crystal, symmetry, case, method, remark, harmonic average of the effective mass of holes over crystal directions [m₀]
SnSi3O8, C2, -, GGA-PBEsol, doubtful, 4.118
ordered Si0.5Ge2.5N4, Pm, -, mBJ, doubtful, 6.364
orthorhombic magnesium silicon nitride, -, -, mBJ, -, 1.671
TiSnBa2O6, Amm2, under uniaxial strain of +1.5% in the [001] direction, GGA-PBEsol, doubtful, 1.154